Calculated properties

ZrCuSiAs-type LaMnAsO by r²SCAN -> shear modulus 42.8 GPa, Young's modulus E 108 GPa, Poisson's ratio (μ) 0.26, D_calc 6.15 g/cm³, bulk modulus −V(∂P/∂V) 72.0 GPa, universal anisotropy index A^U 0.38
FeVTe3 [P21/m] by r2SCAN+rVV10 -> shear modulus 17.8 GPa, Young's modulus E 43.7 GPa, Poisson's ratio (μ) 0.23, D_calc 6.29 g/cm³, bulk modulus −V(∂P/∂V) 24.7 GPa, universal anisotropy index A^U 1.1
monoclinic Ti2Pd4Au3 [#12] by r²SCAN -> shear modulus 61.3 GPa, Young's modulus E 165 GPa, Poisson's ratio (μ) 0.35, D_calc 13.1 g/cm³, bulk modulus −V(∂P/∂V) 181 GPa, universal anisotropy index A^U 1.0
orthorhombic Y2Ru2Ga [#71] by r²SCAN -> shear modulus 36.3 GPa, Young's modulus E 98.7 GPa, Poisson's ratio (μ) 0.36, D_calc 7.47 g/cm³, bulk modulus −V(∂P/∂V) 114 GPa, universal anisotropy index A^U 0.85
triclinic LiWCl6 [#1] by r2SCAN+U+rVV10 -> shear modulus 9.2 GPa, Young's modulus E 22.9 GPa, Poisson's ratio (μ) 0.24, D_calc 3.58 g/cm³, bulk modulus −V(∂P/∂V) 14.5 GPa, universal anisotropy index A^U 0.65
Mg12PtIn3 [P4/mmm] by r²SCAN -> shear modulus 22.6 GPa, Young's modulus E 59.0 GPa, Poisson's ratio (μ) 0.30, D_calc 4.11 g/cm³, bulk modulus −V(∂P/∂V) 50.2 GPa, universal anisotropy index A^U 0.66
orthorhombic Rb2Zn5Sb4 [#63] by r2SCAN+rVV10 -> shear modulus 23.6 GPa, Young's modulus E 59.2 GPa, Poisson's ratio (μ) 0.25, D_calc 5.68 g/cm³, bulk modulus −V(∂P/∂V) 39.5 GPa, universal anisotropy index A^U 0.43
monoclinic V3O5F [#7] by r2SCAN+U -> shear modulus 100 GPa, Young's modulus E 260 GPa, Poisson's ratio (μ) 0.29, D_calc 4.55 g/cm³, bulk modulus −V(∂P/∂V) 207 GPa, universal anisotropy index A^U 0.80
tetragonal RhPt12Zn3 [#123] by r²SCAN -> shear modulus 81.7 GPa, Young's modulus E 220 GPa, Poisson's ratio (μ) 0.35, D_calc 18.5 g/cm³, bulk modulus −V(∂P/∂V) 243 GPa, universal anisotropy index A^U 0.40
Sc2InSe [R-3m] by r²SCAN -> shear modulus 38.4 GPa, Young's modulus E 98.2 GPa, Poisson's ratio (μ) 0.28, D_calc 5.26 g/cm³, bulk modulus −V(∂P/∂V) 74.2 GPa, universal anisotropy index A^U 2.1
tetragonal Ca2LaIn [#123] by r²SCAN -> shear modulus 23.8 GPa, Young's modulus E 57.0 GPa, Poisson's ratio (μ) 0.20, D_calc 4.17 g/cm³, bulk modulus −V(∂P/∂V) 31.3 GPa, universal anisotropy index A^U 0.66
Ti2Pd2InAl [P-6m2] by r²SCAN -> shear modulus 46.3 GPa, Young's modulus E 125 GPa, Poisson's ratio (μ) 0.35, D_calc 7.59 g/cm³, bulk modulus −V(∂P/∂V) 133 GPa, universal anisotropy index A^U 0.93
cubic LaMgAg4 [#216] by r²SCAN -> shear modulus 28.7 GPa, Young's modulus E 76.5 GPa, Poisson's ratio (μ) 0.33, D_calc 7.75 g/cm³, bulk modulus −V(∂P/∂V) 76.4 GPa, universal anisotropy index A^U 0.25
triclinic Pb2Se5 [#1] by r2SCAN+rVV10 -> shear modulus 16.3 GPa, Young's modulus E 41.4 GPa, Poisson's ratio (μ) 0.27, D_calc 6.95 g/cm³, bulk modulus −V(∂P/∂V) 30.0 GPa, universal anisotropy index A^U 0.84
CaSO4 [I41/amd] by r²SCAN -> shear modulus 34.8 GPa, Young's modulus E 91.3 GPa, Poisson's ratio (μ) 0.31, D_calc 3.05 g/cm³, bulk modulus −V(∂P/∂V) 77.7 GPa, universal anisotropy index A^U 5.4 [measured: CaSO4 (Cmcm): density 2.96 g/cm³ (anhydrous); CaSO4 (anhydrite, Cmcm): shear modulus 33.6 GPa (isotropic polycrystal average), Young's modulus 79 GPa, Poisson's ratio 0.28, bulk modulus 54.38 GPa (298 K)]
triclinic C13H7Cl3O2 [#2] by r2SCAN+rVV10 -> shear modulus 4.2 GPa, Young's modulus E 11.0 GPa, Poisson's ratio (μ) 0.32, D_calc 1.66 g/cm³, bulk modulus −V(∂P/∂V) 9.1 GPa, universal anisotropy index A^U 4.4
Sc4AgInGa2 [R-3m] by r²SCAN -> shear modulus 32.5 GPa, Young's modulus E 86.2 GPa, Poisson's ratio (μ) 0.33, D_calc 5.63 g/cm³, bulk modulus −V(∂P/∂V) 82.1 GPa, universal anisotropy index A^U 4.2
orthorhombic CaY2Au3In3 [#38] by r²SCAN -> shear modulus 39.6 GPa, Young's modulus E 102 GPa, Poisson's ratio (μ) 0.29, D_calc 9.25 g/cm³, bulk modulus −V(∂P/∂V) 81.6 GPa, universal anisotropy index A^U 0.99
monoclinic CaB2S4 [#9] by r²SCAN -> shear modulus 19.8 GPa, Young's modulus E 50.4 GPa, Poisson's ratio (μ) 0.28, D_calc 2.37 g/cm³, bulk modulus −V(∂P/∂V) 36.2 GPa, universal anisotropy index A^U 1.3
monoclinic C4H12O3P2 [#15] by r2SCAN+rVV10 -> shear modulus 7.5 GPa, Young's modulus E 18.7 GPa, Poisson's ratio (μ) 0.24, D_calc 1.49 g/cm³, bulk modulus −V(∂P/∂V) 11.8 GPa, universal anisotropy index A^U 0.62
tetragonal Sc3Pt2In [#123] by r²SCAN -> shear modulus 40.1 GPa, Young's modulus E 107 GPa, Poisson's ratio (μ) 0.33, D_calc 9.14 g/cm³, bulk modulus −V(∂P/∂V) 105 GPa, universal anisotropy index A^U 0.95
CaLa2RuC4 [C2/m] by r²SCAN -> shear modulus 36.5 GPa, Young's modulus E 96.3 GPa, Poisson's ratio (μ) 0.32, D_calc 5.72 g/cm³, bulk modulus −V(∂P/∂V) 87.1 GPa, universal anisotropy index A^U 4.0
Cd2OTe [I-42d] by r²SCAN -> shear modulus 14.8 GPa, Young's modulus E 41.3 GPa, Poisson's ratio (μ) 0.40, D_calc 6.43 g/cm³, bulk modulus −V(∂P/∂V) 66.2 GPa, universal anisotropy index A^U 1.8
cubic Y2ZnAl [#225] by r²SCAN -> shear modulus 44.4 GPa, Young's modulus E 109 GPa, Poisson's ratio (μ) 0.23, D_calc 4.85 g/cm³, bulk modulus −V(∂P/∂V) 66.3 GPa, universal anisotropy index A^U 1.2
triclinic In(SeO3)(OH) [#2] by r²SCAN -> shear modulus 22.3 GPa, Young's modulus E 56.8 GPa, Poisson's ratio (μ) 0.27, D_calc 4.71 g/cm³, bulk modulus −V(∂P/∂V) 41.5 GPa, universal anisotropy index A^U 0.97
orthorhombic GeSCl2 [#52] by r2SCAN+rVV10 -> shear modulus 5.6 GPa, Young's modulus E 13.4 GPa, Poisson's ratio (μ) 0.20, D_calc 2.72 g/cm³, bulk modulus −V(∂P/∂V) 7.3 GPa, universal anisotropy index A^U 0.79
ScSn2 [I41/amd] by r²SCAN -> shear modulus 38.6 GPa, Young's modulus E 97.5 GPa, Poisson's ratio (μ) 0.26, D_calc 6.64 g/cm³, bulk modulus −V(∂P/∂V) 67.3 GPa, universal anisotropy index A^U 0.49
MoAlGe [P3212] by r²SCAN -> shear modulus 121 GPa, Young's modulus E 296 GPa, Poisson's ratio (μ) 0.22, D_calc 7.26 g/cm³, bulk modulus −V(∂P/∂V) 175 GPa, universal anisotropy index A^U 0.13
tetragonal Nd2MgCu2 [#127] by r²SCAN -> shear modulus 17.2 GPa, Young's modulus E 47.0 GPa, Poisson's ratio (μ) 0.37, D_calc 6.28 g/cm³, bulk modulus −V(∂P/∂V) 58.7 GPa, universal anisotropy index A^U 0.63
tetragonal EuNi9In2 [#127] by r²SCAN -> shear modulus 69.4 GPa, Young's modulus E 179 GPa, Poisson's ratio (μ) 0.29, D_calc 9.24 g/cm³, bulk modulus −V(∂P/∂V) 144 GPa, universal anisotropy index A^U 0.09
Zr5TaRu4 [P4/mmm] by r²SCAN -> shear modulus 82.3 GPa, Young's modulus E 214 GPa, Poisson's ratio (μ) 0.30, D_calc 9.64 g/cm³, bulk modulus −V(∂P/∂V) 178 GPa, universal anisotropy index A^U 0.19
cubic MgRuPdSn [#216] by r²SCAN -> shear modulus 58.3 GPa, Young's modulus E 155 GPa, Poisson's ratio (μ) 0.33, D_calc 9.13 g/cm³, bulk modulus −V(∂P/∂V) 153 GPa, universal anisotropy index A^U 1.7